Calculated properties

In$_3$GaN$_4$ (P-43m, cubic) | PET-OMat-S (machine-learned potential) | bulk modulus B: 128 GPa
CdMgW$_2$O$_8$ (P2, monoclinic) | SevenNet-l3i5 (machine-learned potential) | bulk modulus B: 122 GPa
Fe$_5$Ni (C2/m, monoclinic) | MEAM (force field) | bulk modulus B: 172 GPa
MnFe$_2$Co (Immm, orthorhombic) | MACE-MPA-0 (machine-learned potential) | bulk modulus B: 145 GPa
WP (P-6m2) | optB88-vdW | bulk modulus B: 230 GPa
ZrC (Fm-3m, cubic), lattice parameters set to NbC values | DFT (PBEsol) | bulk modulus B: 408 GPa [measured: unstrained ZrC (NaCl type (B1), Fm-3m): bulk modulus = 214.2 GPa (298 K, sample density 6.118 g/cm3)]
SnSi$_4$C$_5$ (I-4m2, tetragonal) | PET-MAD-S 1.6 (machine-learned potential) | bulk modulus B: 194 GPa
HfSi3O8 (Immm) | DFT (PBE) | bulk modulus B: 239 GPa